Simulation summary

* hydroxylated α-Al2O3(0001), with 15.3 bridging OH per nm², Al atom (in AlHO; bonded to O, and to 3 O of the surface) of the adsorbed product of the step (O)2AlCl* + H2O → (O)2Al(OH)* + HCl (earlier: AlCl3 monomer binds at O-H and loses Cl as HCl, then the grafted group loses Cl as HCl to another O-H), coverage 0.73 per nm²: PBEsol ΔSCF on r2SCAN+rVV10 geometries (remark: its lab check passed, but had no case like this; the product may have lower forms) Al 2p3/2 chemical shift referenced to the substrate's own Al 2p3/2 line 0.05 eV